First-principles data

At the DFT (r2SCAN) level, Ce1 Ru3 Si2 (P6/mmm) shows a magnetization M of 0.07 μB/atom.

According to DFT (r2SCAN), Cu1 Ni3 Pd1 (C2/m) has a magnetization M of 0.47 μB/atom.

At the r²SCAN+U level, Cu2 O10 Pt1 Ra3 Y2 (C2/m) shows a magnetization M of 0.00 μB/atom.

At the DFT (r2SCAN) level, B1 Fe1 N1 O1 (Pmc21) shows a magnetization M of 0.00 μB/atom.

According to r²SCAN+U, Cu3 La6 O16 Sr2 Ti1 (Cmmm) has a magnetization M of 0.00 μB/atom.

At the DFT (r2SCAN) level, Co2RhIrSe8 (P2/m) shows a magnetization M of 0.30 μB/atom.

According to DFT (r2SCAN), Hg2PdNpO6 (C2/m) has a magnetization M of 0.00 μB/atom.

According to DFT (r2SCAN), F11 Sr1 Zr2 (Ibam) has a magnetization M of 0.07 μB/atom.